r2SCAN with spin–orbit coupling run on Ni3Pt2 (space group #166) finished: orbital magnetic moment of platinum with spins along c = 0.033 Bohr magnetons, mL(Pt) with spins along the a direction = 0.064 Bohr magnetons
r2SCAN run on amorphous Al0.8Sm0.2O1.5/4H-SiC gate stack (remark: a learned potential made the glass) finished: gate dielectric density = 4.038 g/cm³, optical permittivity of the dielectric = 2.965
r2SCAN run on Ba2YbTaO6 (space group R-3) finished: total magnetic moment per atom = 0.10 μB/atom
r2SCAN run on AuGeSe (space group #29) finished: electric field gradient Vzz at Au = -5.34 ×10²¹ V/m², asymmetry parameter of the electric field gradient at Au = 0.41, Au NQCC (absolute value) = 70.6 MHz, highest NQR transition frequency for Au = 36.3 MHz
r2SCAN with spin–orbit coupling run on MnAu7 (space group #139) finished: orbital magnetic moment of manganese with spins along c = -0.002 Bohr magnetons, mL(Mn) with spins along the a direction = 0.005 Bohr magnetons
r2SCAN run on Pd5AuSb (space group #123), gold-197 Mössbauer spectra finished: Mössbauer quadrupole splitting of gold = 0.02 mm/s
r2SCAN+U shifted to the HSE06 gap run on K6FeF12 (space group #148) finished: calculated E_onset − Eg = 0.10 eV, direct absorption onset at α = 10 μm⁻¹ = 4.99 eV, α_dir(589 nm) = 0.00 per μm, ideal PCE at 0.5 μm absorber thickness (direct transitions only) = 4.9 %
r2SCAN with spin–orbit coupling run on Sc4ZrCo (space group P4/mmm) finished: magnetocrystalline anisotropy constant = -0.017 MJ/m³, magnetic anisotropy energy (MAE) = -0.014 meV per magnetic atom
HSE06 with spin–orbit coupling run on ordered GeSe0.75S0.25 (space group #2) finished: Seebeck coefficient along the maximum-conductivity direction at zero doping and T = 600 K = -731 uV/K, 600 K undoped thermopower along the axis of second-highest σ = -627 uV/K, Seebeck coefficient S of the undoped material at 600 K along the principal axis of lowest conductivity = -362 uV/K
r2SCAN run on Ti3Pt2Ga (space group #123) finished: electric field gradient Vzz at Pt = -9.56 ×10²¹ V/m², asymmetry parameter of the electric field gradient at Pt = 0.00
r2SCAN+rVV10 run on ZrRu(110) on top of CuRhO2(10-14) finished: interface dipole barrier = -1.40 eV
r2SCAN run on Ca2Au3Ga6 (space group #189) finished: Au NQCC (absolute value) = 182 MHz, highest NQR transition frequency for Au = 95.5 MHz
r2SCAN with HSE06 band edges run on dysprosium oxide (space group #206), Sb_Dy defect, lattice site 8a (0 0 0), growth environment most favourable for its incorporation finished: formation energy with the Fermi level at midgap = 0.74 eV
r2SCAN with HSE06 band edges run on magnesium diselenite (space group #60), vanadium dopant on a magnesium site finished: ZPL for capture of a valence-band hole (initial charge state 0) = 2.73 eV, reorganization energy for hole capture by the q = 0 defect = 0.86 eV, ⟨ħω⟩ (h⁺ capture, initial q = 0) = 74 meV, lower limit on the Huang–Rhys factor for hole capture by a center of charge 0 = 11.5, classical NMP hole-capture barrier (initial charge state 0) = 1.03 eV, luminescence peak if a centre of charge 0 captures a hole radiatively = 1.87 eV
HSE06 run on amorphous HfSiO4, Ni on Hf's site (remark: this method missed its lab check; a learned potential made the glass) finished: trap level σ over sites (vertical transition -1 → -2, energies from Ev) = 0.50 eV, trap level σ over sites (vertical transition -2 → -1, energies from Ev) = 0.29 eV, trap level σ over sites (vertical transition -3 → -2, energies from Ev) = 0.29 eV
r2SCAN with spin–orbit coupling run on magnesium sulfide (space group #160), electron transport finished: maximum power factor per unit relaxation time (PF/τ) at 300 K = 5.6 ×10¹⁰ W/(m K² s), maximum power factor per unit relaxation time (PF/τ) at 600 K = 16 ×10¹⁰ W/(m K² s), maximum power factor per unit relaxation time (PF/τ) at 900 K = 31 ×10¹⁰ W/(m K² s)